FeGa2Al6 in P-62m, no. 189; PET-OMat-S (machine-learned potential); incompressibility 82 GPa